{"formula": "Cl6 Ge1 Tl1 V1", "sg": "P312", "xc": "HSE06", "remark": "doubtful", "theoretical largest energy gap near the Fermi level [eV]": 1.845}